Simulation summary

We ran r2SCAN+rVV10 on Cl2 adsorbed on fluorinated anatase TiO2(101), with 5.2 terminal F and 5.2 bridging F per nm² (coverage 0.86 per nm², intact) and found that its Bader net charge on the adsorbed molecule or its fragments is 0.02 e and its adsorbate-induced shift of the vacuum level is -0.03 eV. We ran RPBE + transition-state theory with a kT/h prefactor on a near-interface Ga dangling bond backed by three As, Al2O3 on In0.5Ga0.5As(110) (1.2 Å into the In0.5Ga0.5As from interface 1, the upper (110) face of In0.5Ga0.5As against Al2O3, total charge 0, reaction: Ga-H → bare Ga + H in a nearby bond) (remark: one path at one site in one model; the bonds that change differ from those named; an end point may not be fully relaxed; not checked against measurements) and found that its log₁₀ of the forward reaction rate (s⁻¹) including zero-point energy at 125 °C is -2.9 and its log₁₀ of the forward reaction rate (s⁻¹) including zero-point energy at 400 °C is 3.8. We ran r2SCAN on r2SCAN+rVV10 geometries on a C atom (bonded to 2 H, C and Ga; one of 2 alike) of intact adsorbed GaEt3 on amorphous Al2O3 with 7.2 F per nm² (coverage 0.90 per nm²) (remark: one small patch, and a learned potential made the glass; the surface is metastable, as it has a lower form; a bond of the surface opens) and found that its atoms-in-molecules (AIM) charge on C in the ground state is -0.43 e, its QTAIM charge of C in the presence of the core hole, including the hole's charge is -1.19 e, its Bader electron gain ΔN of the adsorbate in response to core ionization (overestimates the transferred charge) is 0.11 and its range of initial-state C 1s core-level shifts among like atoms (max − min) is 0.30 eV. We ran PBEsol ΔSCF on r2SCAN+rVV10 geometries on a C atom (bonded to H and 2 C, and to Hf of the surface; one of 2 alike) of intact adsorbed Ru(EtCp)2 on clean (001)-oriented monoclinic HfO2 surface (coverage 0.95 per nm²) (remark: not checked against measurements; the surface is metastable, as it has a lower form; partly dissociated, with a bond stretched by over 18%; a bond of the surface opens) and found that its core-level C 1s binding-energy shift (relative to C bonded to H, 2 C and Ru in gaseous Ru(EtCp)2, a mean over 2 such atoms) is -0.10 eV. When Si3H8 adsorbed on Ru/Si-terminated CsCl-type RuSi(110) precovered with 2.1 tmm per nm² (0.97 nm² cell, tmm: trimethylenemethane) is calculated with optB88-vdW//rev-vdW-DF2 (remark: the same calculation in rev-vdW-DF2 missed its lab check on clean surfaces; an adsorbate has partly split; it may split as it lands), the surface binding energy of the adsorbate, Eb (negative if bound) is -3.30 eV and the change in E_ads with respect to the pristine surface (positive = less strongly bound) is 0.18 eV. We ran r2SCAN+rVV10 on one Ar atom in GeO2 (amorphous) (remark: not checked against measurements; a learned potential made the glass) and found that its E(host + gas) − E(host) − E(free gas) at the most stable site (median of 5 cells) is -0.24 eV and its incorporation energy with zero-point correction at the most stable site (from the free gas, negative if exothermic, median over 5 cells) is -0.23 eV. We ran HSE06 at r2SCAN's lattice on the (V_Al–O_N) defect complex in AlN (aluminum nitride) (charge -1, C1 but nearly Cs symmetry, atom: the defect's O, with 3 Al as neighbours) and found that its ωE (stiffest axis, all other atoms clamped) is 621 cm⁻¹. When Pt(CH3)2(CO)2 adsorbed on Si-terminated PtSi(011) (axes b < a < c) precovered with 3.8 CH3 per nm² (1.58 nm² cell) is calculated with RPBE//rev-vdW-DF2 (remark: the same calculation in rev-vdW-DF2 missed its lab check on clean surfaces; it may split as it lands), the change in E_ads with respect to the pristine surface (positive = less strongly bound) is 0.33 eV. When the aqueous cleavage of the Sn-O bond of Sn(CH3)(OH)2-OSn(OH)2CH3 (a cluster model of a tin-oxo resist) by two HF (3 further explicit waters, etchant at 1 mol/L, its parts already together, an alternative to the lowest path found, a path on which the metal first binds the new group) is calculated with LC-ωPBE-D3(BJ)/SMD//B3LYP-D4 (remark: this method missed its lab check; the metal has fewer neighbors than in many solids, so may react far more easily than its film; the metal may hold too few waters; ωB97M-V's barriers on metals are below measured ones; forms with a further bridge, which can be much lower, were left out), the activation free energy at 25 °C (largest rise from the reactants or any earlier minimum) is 37.5 kJ mol⁻¹. We ran RPBE//rev-vdW-DF2 on the reaction (CH3)2NNH2* → N(CH3)2* + NH2* on Ru(0001) precovered with 1.3 dmpd per nm² (1.59 nm² cell, dmpd: 2,4-dimethylpentadienyl) (remark: any barrier to entering the layer is left out) and found that its ETS − E(gas-phase reactant) is 0.33 eV. We ran harmonic transition-state theory on RPBE//rev-vdW-DF2 on the elementary step TaI5* → TaI4* + I* on the I-precovered (5.7 per nm²) Al-terminated Al3Ta(110) surface (1.4 nm² cell) (remark: the layer rearranges into a higher form than its reference, and a lower one may exist; no saddle was found on the path; may be too fast, as any rise to the separated fragments isn't counted; the reactant is unbound in this method, so this means little) and found that its log10(kf/s⁻¹) at 200 °C is 6.0, its log10(kf/s⁻¹) at 300 °C is 7.4 and its log10(kf/s⁻¹) at 400 °C is 8.4. When an O atom (bonded to 1 In, 1 Ga and 1 Zn; 3.86 Å from the defect) at an O vacancy (charge +2; the missing O was bonded to 2 Ga and 1 Zn; nearest metals Ga at 1.9 Å, Zn at 2.1 Å, Ga at 2.6 Å, Ga at 3.4 Å and Ga at 3.4 Å) in amorphous phase of In-Ga-Zn-O with 1:4:1 cation stoichiometry is calculated with LAK on r2SCAN geometries (remark: such values missed their lab check; a learned potential made the glass; includes a lasting rearrangement of the glass), the ¹⁷O quadrupole coupling C_Q (eQV_zz/h) is 5.30 MHz.